Computed values

- LaYMg2Ag4 (R-3m): DFT (r2SCAN) (remark: metallic, and in good metals electrons carry most of the heat) electronic thermal conductivity by Wiedemann Franz at 300 K 19 W/(m K), bulk over shear modulus 3.80, longitudinal sound speed 3.52 km/s, transverse sound speed 1.55 km/s, mean sound speed 1.75 km/s, Debye temperature 185 K, minimum lattice thermal conductivity 0.46 W/(m K)
- trigonal CuNb2S4 (P3m1): r²SCAN+rVV10 permittivity at 633 nm (ε1) 15, permittivity at 633 nm (ε2) 6.6
- monoclinic CsTlCoCl6 (C2): r²SCAN+U+rVV10 electron density of states mass 1.8 m_e, effective density of conduction states at 300 K 5.9e+19 per cm³, distance to the next conduction band of its spin 0.09 eV, hole mass 13 m_e, hole density of states mass 9.7 m_e, effective density of valence states at 300 K 7.5e+20 per cm³
- orthorhombic TaNi2Rh (Amm2): DFT (r2SCAN) states at the Fermi level 0.31 per eV per atom